| formula | symmetry | system | theory | result | measured |
|---|---|---|---|---|---|
| layered hexagonal AlN | P63/mmc | (10-10) surface, 14.3 Å film | PBE | ionization energy 4.6 eV | AlN (P63mc): ionisation energy 9.5 eV (air-exposed epitaxial film, unchanged after sputter and anneal, synchrotron ARUPS) |
| tetragonal gallium aluminum phosphide (Ga2AlP3) | I-4m2 | (100) face, 7.7 Å film | HSE06@PBE | electron affinity 4.0 eV | - |